Calculated properties

[PBE] O7Sc2SiTi(010) (No. 8), 8.8 Å film: surface energy = 1.14 J/m2